First-principles data

A neutral thallium antisite on the yttrium site (Tl(Y)) in TlHgYMg [F4̄3m] (32-atom cell, from the pure elements) was studied in HSE06 (remark: doubtful: it includes the strain energy of another functional's geometry), where its formation enthalpy equals 1.87 eV.
A neutral In interstitial in La3Pt2NiIn3 [P31m] (27-atom cell, from the pure elements) was studied in r2SCAN+rVV10, where its formation enthalpy equals 2.63 eV.